| formula | system | theory | remark | quadrupole coupling C_Q of ¹⁷O [MHz] |
|---|---|---|---|---|
| amorphous InGaZnO4 (a-InGaZnO4) | O atom (bonded to 1 In and 3 Zn; 3.30 Å from the defect) at interstitial H (charge -1; as a hydroxyl; nearest metals Ga at 2.4 Å, Zn at 2.6 Å, In at 2.8 Å, Ga at 3.1 Å and Zn at 3.3 Å) | HSE06 on r²SCAN geometries | such values missed their lab check; a learned potential made the glass; metals trap two of the electrons, and in HSE06 such forms are almost never as stable as charge +1; includes a lasting rearrangement of the glass | -1.92 |